Simulation summary

MgAg7 (space group Fm-3m) by r2SCAN -> mean Bader charge (Mg) 1.55 e, mean Bader charge (Ag) -0.22 e